* TaS2 in R-3m: HSE06+D3(BJ) density of states within about 0.4 eV of the Fermi energy 0.342 states/eV per atom
* orthorhombic Ti₃VSi₂Ge₂ in Pmmm, #47: LDA density of states within about 0.4 eV of the Fermi energy 0.676 states/eV per atom
* cubic YZrZn₄ in F4̄3m, #216, neutral zinc-site vacancy (V_Zn), 24 atoms/cell: r²SCAN density of states within about 0.4 eV of the Fermi energy 0.873 states/eV per atom
* tetragonal HfPd₄In₃ in I4/mmm, #139: PBEsol (remark: doubtful: the k-mesh, or the interpolation on it, may be too coarse) density of states within about 0.4 eV of the Fermi energy 0.329 states/eV per atom
* tetragonal Mg₄In₄Sn in I4/mmm, #139, neutral indium-on-magnesium antisite defect (In_Mg), 27 atoms/cell: r²SCAN density of states within about 0.4 eV of the Fermi energy 0.381 states/eV per atom
* orthorhombic Sr₂CaCr₃Ni₃P₆ in F222, #22: TM density of states within about 0.4 eV of the Fermi energy 0.654 states/eV per atom
* trigonal SrAgIn in P31m, #157, gold substitutional on silver (Au_Ag) (next to 3 In and 6 Sr), site fraction 1/9: HSE06 density of states within about 0.4 eV of the Fermi energy 0.502 states/eV per atom
* orthorhombic Y₂CoNi₃As₄ in C222, #21: r2SCAN+rVV10 density of states within about 0.4 eV of the Fermi energy 0.330 states/eV per atom, spin polarization near EF 4.94 %, maximum site-projected spin moment 1.395 Bohr magnetons
* Zr5Ge3N in P63/mcm: r2SCAN+SOC density of states within about 0.4 eV of the Fermi energy 0.431 states/eV per atom
* orthorhombic ZrPt₄HgAu₃ in Fmm2, #42: r2SCAN-L density of states within about 0.4 eV of the Fermi energy 0.387 states/eV per atom
* chromium gallium carbide MAX phase, tungsten substitutional on chromium (W_Cr), site fraction 1/16: LDA density of states within about 0.4 eV of the Fermi energy 0.894 states/eV per atom
* tetragonal Mg₂IrSi₂ in P4/mbm, #127, neutral iridium-site vacancy (V_Ir), 40 atoms/cell: PBEsol density of states within about 0.4 eV of the Fermi energy 0.215 states/eV per atom
* cubic TiNi₄Au in F4̄3m, #216: LDA density of states within about 0.4 eV of the Fermi energy 0.782 states/eV per atom
* tetragonal Ni₂AgCu₃ in P4/mmm, #123: r²SCAN density of states within about 0.4 eV of the Fermi energy 1.035 states/eV per atom
* trigonal ZrRh₃Zn₂ in P3̄m1, #164, neutral rhodium-on-zinc antisite defect (Rh_Zn) (site 3 of 3), 36 atoms/cell: r²SCAN density of states within about 0.4 eV of the Fermi energy 0.456 states/eV per atom
* Cu8Pt3 in C2/m: optPBE-vdW density of states within about 0.4 eV of the Fermi energy 0.356 states/eV per atom